We ran r2SCAN on RuCo₃Lu₂ in P6₃/mmc, No. 194 and found that its net magnetic moment μ is 0.73 μB per atom.
We ran r2SCAN on Cr₁₆NiBeCd₆S₃₂(110) in Cm, No. 8 (remark: may be polar) and found that its surface energy σ is 0.98 J m⁻².
When AlAsO4 in P3121 is calculated with derived from diffusion Monte Carlo on cohesion (with LDA's fixed nodes) and from the RPA on formation and cohesion (on r²SCAN's orbitals), the RPA underestimate of E_coh is 0.30 eV/atom.
We ran r²SCAN+U on SrCoO₅As in C2/c, No. 15 and found that its maximum atomic magnetic moment μ_max is 2.83 Bohr magnetons, its saturation magnetization is 0.00 T and its FM stabilisation energy against the most favourable competing order is -201 meV per magnetic atom.
When W₅SrSi₃ in Pmma, No. 51 is calculated with PET-MAD, harmonic, on a structure that the potential relaxed and DFT didn't, the wavenumber of the lowest-lying q = 0 optical phonon computed with an ML potential (negative for an unstable mode) is 12 cm-1, the ω_max(Γ) (MLIP, no LO-TO splitting) is 387 cm-1, the MLIP-predicted frequency of the softest cell-doubling mode (negative for an unstable mode) is 3 cm-1, the wavenumber of the largest imaginary mode from a machine-learned force field (written as negative, 0 if absent) is 0 cm-1, the highest phonon frequency from a machine-learned interatomic potential is 391 cm-1 and the first moment of the normalised phonon DOS from a machine-learned potential is 187 cm-1.
When Al₂₃KO₃₄ in Amm2, No. 38 is calculated with HSE06, the ε(0) is 9.9.
When IrTh₃O₄H₅ in P4/mbm, No. 127 is calculated with the RPA on the volume (on r²SCAN's orbitals), the RPA atomic volume is 11.34 Å³/atom.
When Zn2Sc2S5 in Cm is calculated with r²SCAN+rVV10, the calculated energy band gap is 1.38 eV.
When ReSnCl₆ in P3̄, No. 147 is calculated with r²SCAN+rVV10, the energy gain ΔE of the spin-spiral (SS) state vs. the lowest collinear state is 1.3 meV per magnetic atom, the spin-spiral rotation angle per unit length is 360 ° per nm, the pitch length of the magnetic spiral is 10 Å and the spin-spiral turn angle between the closest neighbors that turn, measured from collinear alignment is 13 degrees.
When ZnAl2B2ON4 in P21 is calculated with r2SCAN, the formation energy is -1.46 eV/atom.
When ZrZnTe₃ in Pc, No. 7 is calculated with r²SCAN+rVV10, the formation energy is -0.81 eV/atom.
We ran PET-OMat, harmonic, on a structure that the potential relaxed and DFT didn't on GaCrMoTe4 in R3m and found that its wavenumber of the lowest-lying q = 0 optical phonon computed with an ML potential (negative for an unstable mode) is -48 cm-1, its ω_max(Γ) (MLIP, no LO-TO splitting) is 261 cm-1, its MLIP-predicted frequency of the softest cell-doubling mode (negative for an unstable mode) is -49 cm-1, its wavenumber of the largest imaginary mode from a machine-learned force field (written as negative, 0 if absent) is -49 cm-1 and its highest phonon frequency from a machine-learned interatomic potential is 262 cm-1.
When Co₂LaF₇ in P4₁2₁2, No. 92 is calculated with the learned potential PET-OMATPES, at its own relaxed structure and not DFT's, the MLIP-relaxed volume is 13.62 Å³/atom, the MLIP formation energy (MLIP-relaxed structures) is -2.960 eV/atom and the MLIP energy above competing phases (MLIP-relaxed structures) is 203 meV atom⁻¹.
When ZrCr₂NiO₆ in R3̄, No. 148 is calculated with r²SCAN+U, the formation energy is -2.52 eV/atom.
When Sr3Ti2VN6 in P4/nmm is calculated with r2SCAN, the formation energy is -1.49 eV/atom.
We ran r²SCAN+rVV10 on Ru₄CrSc₃Hg₆Ba₂O₂₄ in R3̄, No. 148 and found that its energy gain of noncollinear order over the lowest collinear state is 3.3 meV per magnetic atom, its energy gain of noncollinear order at fixed geometry is 3.1 meV per magnetic atom, its stabilization energy of the most stable spin configuration found, collinear or not, relative to the trial's own configuration is 3.3 meV per magnetic atom, its spin-spin angle θij of the nearest noncollinear pair is 138 degrees, its net magnetic moment per magnetic atom with unconstrained spin directions is 0.14 Bohr magnetons and its μ₀M (noncollinearity allowed) is 0.02 T.
When Sc₃BeC₂H₂F in P6₃mc, No. 186 is calculated with r2SCAN, the volume is 10.5 Å³/atom.
We ran a test of r²SCAN+U's magnetic order (no splitting calculated) on Gd2Mo2O7 in I41/a (remark: not an altermagnet) and found that its HSE06-calculated average altermagnetic (AM) splitting of opposite-spin bands is 0.000 eV.
When AlBa₂AtO₆ in Fm3̄m, No. 225 is calculated with r2SCAN, the net magnetic moment μ is 0.00 μB per atom.
We ran r2SCAN on CuNi₂C₂ in P3̄m1, No. 164 and found that its density is 6.48 g/cm³, its formation energy with respect to competing phases is 55 meV atom⁻¹, its cohesive energy (E_coh) is 5.63 eV/atom and its density of states at the Fermi level is 0.52 per eV per atom.
When Fe₂O₃ in C2/m, No. 12 is calculated with r²SCAN+U, the calculated energy band gap is 1.65 eV. In experiments on Fe2O3 (α, R-3c), the band gap is 2.2 eV (pure).
We ran r2SCAN on PtZr₄Si₄(001) in Amm2, No. 38 and found that its surface energy σ is 2.09 J m⁻².
We ran r2SCAN on Mn3FeS4 in Pmn21 and found that its volume is 20.8 Å³/atom.
When TiMgTe in P3m1, No. 156 is calculated with r²SCAN+rVV10, the volume is 28.1 Å³/atom.